Calculated properties

| Compound | Space group | Theory | Result |
|---|---|---|---|
| potassium yttrium sulfide KY2S3 | P-3m1, no. 164 | r²SCAN+rVV10 | theoretical band gap 0.00 eV |
| α-ClNZr | - | vdW-DF-cx | density 3.87 g/cm³; energy above competing phases 64 meV/atom |
| scandium titanium nitride ScTi3N4 | I4/mmm, no. 139 | r²SCAN | density 5.13 g/cm³; energy above competing phases 25 meV/atom; cohesive energy 6.63 eV/atom; states at Fermi level 0.34 per eV per atom |
| lead yttrium oxide PbY2O4 | Fd-3m, no. 227 | r²SCAN | density 6.33 g/cm³; energy above competing phases 96 meV/atom; cohesive energy 6.23 eV/atom |